Computed values

PET-OMAD-S (machine-learned potential) gives Au₄Ca₄AsP₃ [Fmm2] a volume of 20.9 Å³/atom.
PBEsol predicts that Pt₅Mg [Cmmm] has a formation energy of -0.39 eV/atom.
RS-DDH predicts that cristobalite-type boron arsenate (-1.2% biaxial strain in the (110) plane) has a theoretical smallest direct gap of 8.602 eV.
r2SCAN predicts that Rh₃ScB₂ [P6/mmm] (+1.5% shear strain between [0001] and [1-100]) has a mean distance to the nearest neighbour of 2.303 Å, a shortest distance from Rh to its first shell of neighbours of 2.151 Å and a longest distance from Rh to its first shell of neighbours of 2.184 Å.